With PBE, we obtain for hcp gold (remark: without LO-TO splitting) a highest phonon wavenumber at q = 0 (without LO–TO splitting) of 132 cm^-1.

With PBE, we obtain for a 2D form of ZrHfS₂Se₂ a theoretical minimum vertical band gap of 0.814 eV.